Calculations on γ-HMnO$_{2}$ (at 16 GPa) with hybrid DFT (HSE06) yield a net moment of 0.00 μB per atom.

Calculations on CoFe (space group C2/m) (+4.5% uniaxial strain along [010]) with WC yield a net moment of 2.18 μB per atom. In the lab, unstrained CoFe (Pm-3m) shows a saturation moment per atom of 2.42 μB (ordered alloy).

Calculations on Fe4Co3Ni (space group Cmmm) (+1.5% uniaxial strain along [010], other dimensions held) with DFT (PBEsol) yield a net moment of 2.16 μB per atom.

With DFT (PBE), we obtain for cobalt monoaluminide (CoAl) (space group Pmm2) (started as Pmm2) a net moment of 0.41 μB per atom.

With HSEsol, we obtain for an atomically thin sheet of VNbS$_{4}$ a net moment of 0.33 μB per atom.

Calculations on MnFe$_{2}$CoNi$_{8}$ (space group P4/mmm) (-1.5% uniaxial strain along [001]) with DFT (PBE) yield a net moment of 1.31 μB per atom.

Calculations on FeNiO$_{2}$ (space group C2/m) (-1% biaxial strain in the (100) plane) with revPBE yield a net moment of 0.00 μB per atom.

With revPBE, we obtain for Bi$_{2}$FeGaO$_{6}$ (space group R3) a net moment of 0.50 μB per atom.